DFT results

dinickel silicide (Pnma), [010](101) slip, glide-plane interlayer distance 0.77 Å, b the shortest and c the longest cell axis by DFT (r2SCAN) => slip vector length 3.698 Å
boron nitride (F$\bar{4}$3m), 1/2[1$\bar{1}$0](111) slip, on the shuffle plane by DFT (r2SCAN) => slip vector length 2.552 Å